Simulation summary

We ran r²SCAN on Ba3Pt3Ga8 (Immm) and found that its L* is 79, its CIELAB a* (+ red, − green) is 0.00, its CIE b* is 6 and its CIE 1976 a,b chroma is 6. When ZrPd7Al2 (I4/mmm) is calculated with r²SCAN, the L* is 83, the CIELAB a* (+ red, − green) is -3, the CIE b* is 3 and the CIE 1976 a,b chroma is 4. When W2Ru3Os3 (Pm) is calculated with r²SCAN, the L* is 80, the CIELAB a* (+ red, − green) is -1, the CIE b* is -2 and the CIE 1976 a,b chroma is 2. We ran r²SCAN on Ba2In6Sn (P-3m1) and found that its L* is 82, its CIELAB a* (+ red, − green) is 4, its CIE b* is -2 and its CIE 1976 a,b chroma is 5. We ran r²SCAN on L21 TmAg2In and found that its L* is 82, its CIELAB a* (+ red, − green) is -3, its CIE b* is 7 and its CIE 1976 a,b chroma is 8. When ScRuAuZn (Pmmm) is calculated with r²SCAN, the L* is 80, the CIELAB a* (+ red, − green) is 2, the CIE b* is 4 and the CIE 1976 a,b chroma is 5. When Rh4IrPd (P4/mmm) is calculated with r²SCAN, the L* is 92, the CIELAB a* (+ red, − green) is 0.00, the CIE b* is 2 and the CIE 1976 a,b chroma is 2. When LaZn2Ga4 (Cmmm) is calculated with r²SCAN, the L* is 87, the CIELAB a* (+ red, − green) is 2, the CIE b* is 2 and the CIE 1976 a,b chroma is 3. When Sc4Pd5Au (C2/m) is calculated with r²SCAN, the L* is 73, the CIELAB a* (+ red, − green) is -2, the CIE b* is 9 and the CIE 1976 a,b chroma is 9. When Y6Se3S2 (C2/m) is calculated with r²SCAN, the L* is 79, the CIELAB a* (+ red, − green) is 2, the CIE b* is 19 and the CIE 1976 a,b chroma is 19. We ran r²SCAN on Au8InAl2 (C2/m) and found that its L* is 87, its CIELAB a* (+ red, − green) is 1, its CIE b* is 5 and its CIE 1976 a,b chroma is 5. When NbNi4Ge2 (P42/mnm) is calculated with r²SCAN, the L* is 78, the CIELAB a* (+ red, − green) is 2, the CIE b* is 3 and the CIE 1976 a,b chroma is 3.